First-principles data

compound & case & theory & shortest bond length from Sr to the ligand's phenolic O [Å] & longest bond length from Sr to the ligand's phenolic O [Å] & shortest bond length from Sr to water [Å] & longest bond length from Sr to water [Å] & bond length from Sr to hydroxide [Å] \\
\hline
[Sr(C$_6$H$_4$O$_2$)(OH)(H$_2$O)$_6$]⁻ anion in water & distorted capped square antiprismatic, singlet, ligand bound by 2 phenolic O; ligand, in any protonation state: catecholate & B3LYP-D4/C-PCM with no outer waters & 2.518 & 2.686 & 2.649 & 2.746 & 2.660 \\